Simulation summary

formula, space group, system, theory, remark, result
In8Te12S3, No. 15, -, "the study of doping limits (r²SCAN+rVV10, against HSE06's band edges)", -, n-type doping limit (E_CBM − E_F) 0.43 eV
ordered AgGaTe1.5S0.5, No. 5, -, DD-r²SCANH with spin-orbit coupling, -, calculated VBM–CBM gap 1.42 eV
Zn3SeS2, No. 156, -, r2SCAN, -, density 4.56 g/cc; decomposition energy (negative if stable) 11 meV per atom; E_coh 3.06 eV atom⁻¹
Hg16Cd15MoO16Se16, P1, -, r2SCAN, -, magnetic moment per atom 0.00 Bohr magnetons per atom
mercury oxide (HgO), No. 139, (211) slab, r2SCAN, perhaps lowered by a distortion, surface energy 0.41 J/m2
NdCuSb2, No. 129, -, r2SCAN, -, bulk elastic modulus 74 GPa
Bi4CdTe7, No. 164, -, HSE06, -, calculated minimum direct band gap 0.74 eV; calculated E_g (with SOC) 0.12 eV
Ag8Hg3Ge4WO16, No. 1, -, r2SCAN, -, rigidity modulus 12 GPa; E 35 GPa